Calculated properties

Q: What does DFT-PBE give for AlC2MoTi2 in P63mc, No. 186 (-3% isotropic strain within the (11-20) plane)?
A: The volume is 11.9 Å³/atom.